Calculated properties

crystal	theory	remark	E_f [eV/atom]	observed
2H-S2Sn	GGA-PBE	doubtful: it includes the strain energy of another functional's geometry	-0.3	formation enthalpy = -167.4 kJ/mol (298 K)